{"compound": "Ge(001) surface with a 2×1 surface unit cell and Cl termination", "system": "reaction C (second layer) + Ge (top layer) → C (top layer) + Ge (second layer) (direct exchange between the top two layers; the two bonded atoms swap places directly, with no adatom or vacancy to help), 2.56 nm² surface cell", "method": "transition-state theory on rev-vdW-DF2//r2SCAN+rVV10", "remark": "not checked against measurements", "log10 k (k in s⁻¹) at 300 °C": -7.2, "log10 k (k in s⁻¹) at 400 °C": -4.2, "log10 k (k in s⁻¹) at 500 °C": -1.9}
{"compound": "HCl adsorbed on the hydroxylated (010) surface of β-Ga2O3 bearing 5.8 terminal OH/nm² and 5.8 bridging OH/nm²", "system": "molecularly adsorbed at 0.73 per nm²", "method": "RPA+rSE@PBEsol//r2SCAN+rVV10", "remark": "not checked against measurements; at best metastable, as a reacted form is lower in r2SCAN+rVV10", "adsorption energy (negative if bound) [eV]": -0.39}
{"compound": "fcc Ir", "space_group": "Fm-3m", "system": "Mo on Ir's site", "method": "DFT-r2SCAN", "remark": "the same calculation in PBEsol missed its lab check", "defect relaxation volume [Å3]": 1.0, "dE_f/dε for biaxial strain in the (111) plane, tension positive [meV/%]": -34, "dE_f/dε (uniaxial stress ∥ [100], tensile ε > 0) [meV/%]": -10}
{"compound": "Ba3CrN3", "space_group": "P63/m", "system": "DFT-r2SCAN optimised crystal structure", "method": "r2SCAN + Boltzmann transport with a constant mean free path", "remark": "not checked against measurements; the structure isn't fully relaxed", "three-axis-averaged transverse orbital Δρ/ρ(0) at Bℓ = 100 T nm (ℓ the mean free path) [%]": 0.58, "three-axis-averaged transverse orbital Δρ/ρ(0) at Bℓ = 1000 T nm (ℓ the mean free path) [%]": 45, "longitudinal orbital magnetoresistance Δρ/ρ at Bℓ = 100 T nm, averaged over three axes [%]": 0.38, "longitudinal orbital magnetoresistance Δρ/ρ at Bℓ = 1000 T nm, averaged over three axes [%]": 24}
{"compound": "rutile titanium dioxide", "space_group": "P42/mnm", "system": "Ga-on-Ti substitution, charge -1, atom: O with 2 Ti at 1.90 to 1.94 Å and 1 Ga at 1.97 Å, 2.0 Å from the defect", "method": "PBEsol ΔSCF on r2SCAN geometries", "remark": "such values missed their lab check", "change in oxygen 1s binding energy from its perfect-crystal value [eV]": -0.02}
{"compound": "O-precovered Ru(0001) (0.25 ML, hcp sites, 2×2)", "system": "surface O atom (bonded to 3 Ru, and to Al of the adsorbate; 0.2 Å above the adsorbate-free surface's top heavy atom) beside reacted AlHMe2 (split into CH4Al (on O and Ru) and CH3 (on Ru)), surface concentration Γ = 0.99 nm⁻²", "method": "PBEsol ΔSCF on r2SCAN+rVV10 geometries", "remark": "its lab check passed, but had no case like this; other products may be lower", "BE(O 1s) relative to the Fermi edge with single-line experimental calibration [eV]": 530.91}
{"compound": "diamond cubic silicon", "system": "Au on a lattice site", "method": "DFT-r2SCAN", "remark": "the spin is unsure", "no. of unpaired e⁻ (charge +1)": 0.0, "no. of unpaired e⁻ (charge 0)": 1, "no. of unpaired e⁻ (charge -1)": 0.0, "m_loc(Au), q = 0, PAW-sphere projection [μ_B]": 0.14}
{"compound": "amorphous SiO2", "system": "reaction Si-O + H2O → Si-OH + H-O of one molecule with one Si-O bond, at one 1.62 Å bond picked as typical, with the attacked Si bonded to 4 O, and the leaving O to 2 Si at an angle of 128° to the bond", "method": "r2SCAN+rVV10", "remark": "this method missed its lab check on reaction energies; a learned potential made the glass", "ΔrG at 25 °C and gas partial pressures of 1 bar each [eV]": 1.05, "ΔrG at 400 °C and gas partial pressures of 1 bar each [eV]": 1.64, "ΔrG at 900 °C and gas partial pressures of 1 bar each [eV]": 2.36}
{"compound": "(Mg, Nb) co-doped SrTiO3 perovskite (1 Mg and 2 Nb on Ti sites per 8 f.u.)", "system": "most stable arrangement identified, P1 cell fully relaxed at 0 GPa", "method": "r2SCAN+rVV10", "remark": "not checked against measurements; its symmetry isn't settled", "average bond length dav of Sr [Å]": 2.737, "smallest nearest-neighbor distance around Sr [Å]": 2.569, "ECoN(Sr)": 11.0, "maximum atomic displacement of Sr relative to its ideal position [Å]": 0.10, "average bond length dav of Mg [Å]": 2.047, "smallest nearest-neighbor distance around Mg [Å]": 2.035}
{"compound": "F_O defect in melt-quenched amorphous InGaZnO4 (quench rate: 3 K/ps)", "system": "on the oxygen site formerly bound to zinc at 2.02 and 2.10 Å and to indium at 2.07 and 2.12 Å, Fermi energy at the conduction band edge, with respect to ½F2 and ½O2", "method": "HSE06 (relaxed in HSE06)", "remark": "a learned potential made the glass; not checked against measurements; one site in one model; the ion has left its site, so it's more like an interstitial near a neutral vacancy", "energy of formation for charge state -1 [eV]": 0.46}
{"compound": "ferroelectric t-PbTiO3(001) (P4mm) between (001)-oriented platinum plates with no voltage across them", "system": "21 cation planes thick, ending in TiO2, fcc Pt strained to fit the film, abrupt single-domain model", "method": "RPBE on r2SCAN+rVV10 geometries", "remark": "the same calculation in HSE06 missed its lab check; a band edge may be pinned at the Fermi level", "Schottky barrier for electrons ΦBn (P away from the contact) [eV]": 0.74, "electron Schottky barrier height with polarization pointing toward the interface [eV]": 0.28, "hole Schottky barrier height with polarization pointing away from the interface [eV]": 1.03, "p-type Schottky barrier with polarisation pointing towards the interface [eV]": 1.49}
{"compound": "reaction CuI* + H* → Cu* + HI* on Al-terminated θ-CuAl2(001)", "method": "harmonic transition-state theory on r2SCAN+rVV10//rev-vdW-DF2", "remark": "the same calculation in rev-vdW-DF2 missed its lab check on barriers; a lower path, on which other bonds change too, may exist; only an estimate, as no saddle converged", "log10 of the site-normalized forward rate constant in s⁻¹ at unit coverages, 200 °C": -8.0, "log10 of the site-normalized forward rate constant in s⁻¹ at unit coverages, 300 °C": -4.4, "log10 of the site-normalized forward rate constant in s⁻¹ at unit coverages, 400 °C": -1.8}